Simulation summary

At the r2SCAN level, ScNi$_2$IrB [P4/mmm, No. 123] shows a nearest neighbours (Ni–B) of 1.96 Å, a nearest neighbours (Ir–B) of 2.03 Å and a nearest neighbours (Sc–Ir) of 2.78 Å.
According to r2SCAN+rVV10, IrV$_3$Te$_8$ [C2/m, No. 12] has a nearest neighbours (V–Te) of 2.61 Å and a nearest neighbours (Ir–Te) of 2.66 Å.
According to r2SCAN, TmFe₆Ge₆ [Immm] has a nearest neighbours (Fe–Ge) of 2.48 Å, a nearest neighbours (Ge–Ge) of 2.52 Å and a nearest neighbours (Tm–Ge) of 2.81 Å.
According to r2SCAN, La$_2$Zn [C2/m, No. 12] has a nearest neighbours (Zn–Zn) of 2.82 Å and a nearest neighbours (La–Zn) of 3.17 Å.